Calculated properties

| Crystal | Case | Theory | Remark | Result |
|---|---|---|---|---|
| amorphous Ga-Zn-O with Ga:Zn = 2:1 | Ga atom (bonded to 5 O; 3.71 Å from the defect) at interstitial H (charge -1; as H on metal; nearest metals Ga at 1.6 Å, Zn at 1.8 Å, Ga at 2.9 Å, Ga at 3.2 Å and Zn at 3.2 Å) | HSE06 on r2SCAN geometries | such values missed their lab check; a learned potential made the glass; usually not the lowest form at this charge; includes a lasting rearrangement of the glass | ⁷¹Ga NMR quadrupolar coupling parameter C_Q -14.0 MHz |
| amorphous InGaZnO4 (a-InGaZnO4) | Ga atom (bonded to 4 O at 1.80 to 1.90 Å), defect-free, melt-quenched sample 2 | LAK on r2SCAN geometries | such values missed their lab check; a learned potential made the glass | ⁷¹Ga NMR quadrupolar coupling parameter C_Q 17.4 MHz |
| amorphous Ga2O3 (a-Ga2O3) | Ga atom (bonded to 5 O at 1.88 to 2.01 Å) (the highest in coupling of 3 such), defect-free, melt-quenched sample 3 | DFT-r2SCAN | such values missed their lab check; a learned potential made the glass | ⁷¹Ga NMR quadrupolar coupling parameter C_Q 18.8 MHz; quadrupole asymmetry parameter η 0.76 |
| amorphous 1:2:1 indium-gallium-zinc oxide | Ga atom (bonded to 4 O; 2.85 Å from the defect) at interstitial H (charge -1; as H on metal; nearest metals Zn at 1.6 Å, In at 1.9 Å, Ga at 2.8 Å, In at 2.9 Å and In at 2.9 Å) | HSE06 on r2SCAN geometries | such values missed their lab check; a learned potential made the glass; usually not the lowest form at this charge | ⁷¹Ga NMR quadrupolar coupling parameter C_Q 10.4 MHz |
| amorphous In-Ga-Zn oxide (In:Ga:Zn = 1:3:6) | Ga atom (bonded to 5 O at 1.88 to 2.10 Å), defect-free, quenched sample 2 | LAK on r2SCAN geometries | such values missed their lab check; a learned potential made the glass; the sign means little, as η is near 1 | ⁷¹Ga NMR quadrupolar coupling parameter C_Q -19.5 MHz |
| amorphous In-Ga oxide (In:Ga = 3:1) | Ga atom (bonded to 4 O; 3.99 Å from the defect) at interstitial H (charge -1; as H on metal; nearest metals In at 1.8 Å, In at 2.1 Å, In at 3.1 Å, In at 3.5 Å and In at 3.7 Å) | LAK on r2SCAN geometries | such values missed their lab check; a learned potential made the glass; usually not the lowest form at this charge | ⁷¹Ga NMR quadrupolar coupling parameter C_Q 17.6 MHz |
| amorphous In-Ga-O with In:Ga = 1:2 | Ga atom (bonded to 5 O at 1.81 to 2.07 Å), defect-free, melt-quenched sample 1 | HSE06 on r2SCAN geometries | such values missed their lab check; a learned potential made the glass | ⁷¹Ga NMR quadrupolar coupling parameter C_Q -12.3 MHz |
| amorphous 5:1:6 indium-gallium-zinc oxide | Ga atom (neighbours O at 1.83, 1.89 and 1.89 Å; H at 1.62 Å; nearest metal Zn at 3.13 Å; 1.62 Å from the defect) at an O vacancy holding one H (charge -1; as H on metal; the missing O was bonded to 1 In, 1 Ga and 1 Zn; nearest metals Ga at 1.8 Å, Zn at 2.1 Å, In at 2.7 Å, In at 3.0 Å and Zn at 3.0 Å) | DFT-r2SCAN | such values missed their lab check; a learned potential made the glass; it may ionize in a larger cell; metals trap two of the electrons, and in HSE06 such forms are almost never as stable as charge +1; includes a lasting rearrangement of the glass; the sign means little, as η is near 1 | ⁷¹Ga NMR quadrupolar coupling parameter C_Q 17.8 MHz; quadrupole asymmetry parameter η 0.98 |
| amorphous In-Ga-Zn oxide (In:Ga:Zn = 2:1:1) | Ga atom (bonded to 4 O at 1.85 to 1.89 Å), defect-free, quenched sample 3 | r2SCAN with semicore states | such values missed their lab check; a learned potential made the glass | ⁷¹Ga NMR quadrupolar coupling parameter C_Q -9.3 MHz |
| amorphous In-Ga-O with In:Ga = 1:1 | Ga atom (bonded to 5 O; 2.76 Å from the defect) at interstitial H (charge -1; as H on metal; nearest metals Ga at 1.6 Å, Ga at 2.0 Å, Ga at 2.8 Å, In at 3.2 Å and In at 3.2 Å) | DFT-r2SCAN | such values missed their lab check; a learned potential made the glass; usually not the lowest form at this charge | ⁷¹Ga NMR quadrupolar coupling parameter C_Q -13.0 MHz; quadrupole asymmetry parameter η 0.86 |
| amorphous 1:3:2 indium-gallium-zinc oxide | Ga atom (bonded to 4 O; 3.36 Å from the defect) at an O vacancy holding two H (charge 0; as two H on metals; the missing O was bonded to 2 In, 1 Ga and 1 Zn; nearest metals In at 1.6 Å, Ga at 1.8 Å, Zn at 2.7 Å, In at 3.3 Å and Ga at 3.8 Å) | HSE06 on r2SCAN geometries | such values missed their lab check; a learned potential made the glass; the structure isn't a minimum in HSE06; includes a lasting rearrangement of the glass | ⁷¹Ga NMR quadrupolar coupling parameter C_Q -20.2 MHz |
| amorphous Ga-Zn oxide (Ga:Zn = 5:1) | Ga atom (bonded to 5 O; 3.97 Å from the defect) at interstitial H (charge +1; as a hydroxyl; nearest metals Zn at 2.4 Å, Ga at 2.6 Å, Ga at 2.6 Å, Zn at 2.8 Å and Zn at 2.8 Å) | LAK on r2SCAN geometries | such values missed their lab check; a learned potential made the glass | ⁷¹Ga NMR quadrupolar coupling parameter C_Q 23.3 MHz |